Calculated properties

Mg2VO4 in I41/amd, #141
functional: harmonic phonons in HSE06 (with PBEsol+U's Born charges)
average vibrational frequency calculated with the HSE06 hybrid functional: 402 cm-1
E_ZPE from HSE06 phonons: 74.8 meV atom⁻¹
lowest phonon frequency at cell-doubling wavevectors (HSE06, negative if imaginary): 97 cm-1
maximum phonon frequency (HSE06): 838 cm-1
1D u_rms (V, 0 K, HSE06): 0.0371 Å
average force constant of vanadium (HSE06): 479 N/m